DFT results

A Ti-on-Hf substitution adjacent to a Zr-on-Hf substitution in m-HfO$_{2}$ (charge +1, spin 1/2, about C1 symmetry, nucleus: O with 3 Hf at 2.03 to 2.19 Å, 2.76 Å from the atom with the most spin) was studied in PBEsol on HSE06 geometries (remark: the sign means little, as η is near 1), where its ¹⁷O quadrupole coupling constant equals -1.27 MHz.